{"compound": "H/Ge(111) at a coverage of one H on every top-layer Ge atom", "system": "etch step (*Ge)3GeH + HF(g) + H2O(g) → (*Ge)2GeHF + *GeH + H2O(g) (HF breaking the Ge-Ge back bond, with H2O as the proton's relay), cell area 1.25 nm²", "method": "r²SCAN+rVV10", "Ge-F distance at the transition state (a bond that the reaction forms) [Å]": 2.74, "O-H distance at the transition state (a bond that the reaction forms) [Å]": 1.04, "Ge-H distance at the transition state (a bond that the reaction forms) [Å]": 1.82, "scissile F–H bond length in the transition structure [angstrom]": 1.40, "scissile O–H bond length in the transition structure [angstrom]": 1.63, "scissile Ge–Ge bond length in the transition-state geometry [angstrom]": 2.77}